{"compound": "sublimation 1/2 Ga2(C11H23NO3)2(Me)2(s) → GaC12H26NO3(g) (C11H23NO3 has SMILES COCCN(CC(C)(C)[O-])CC(C)(C)[O-])", "system": "hypothetical molecular solid isotypic with the aluminum analogue, P-1, Z(primitive) = 1", "method": "rev-vdW-DF2", "remark": "this method missed its lab check on differences between like compounds; probably too high, as the crystal has no thermal expansion or disorder", "sublimation entropy at 298 K and 1 bar [J/(mol K)]": 251}